First-principles data

Compound & Symmetry & Case & Theory & Remark & A_iso(¹¹⁵In) [MHz] & Axial component of the ¹¹⁵In hyperfine tensor, (A∥ − a_iso)/2 [MHz] \\
\hline
bixbyite In2O3 & Ia-3 & Al on In's site next to Mo on In's site, charge +2, spin 1/2, on the In site with 6 O at a mean 2.18 Å and the In site with 6 O at a mean 2.19 Å, about C1 symmetry, nucleus: In with 6 O at 2.15 to 2.42 Å, 3.43 Å from the atom with the most spin & PBEsol on HSE06 geometries & rough, as it's sensitive to the k-mesh; the isotropic part lacks core polarization & 38.5 & 0.73 \\
ZnGaInO₄ & P2/m, No. 10 & N-on-O substitution neighboring a N-on-O substitution (NO–NO), Ga and Zn ordered in rows, charge -1, spin 1/2, on the O site with 2 Ga and 2 Zn at a mean 2.03 Å and the O site with 2 Ga and 2 Zn at a mean 2.03 Å, about C1 symmetry, nucleus: In with 6 O at 2.15 to 2.22 Å, 3.23 Å from the atom with the most spin & PBEsol on HSE06 geometries & the isotropic part lacks core polarization & -22.8 & -0.16 \\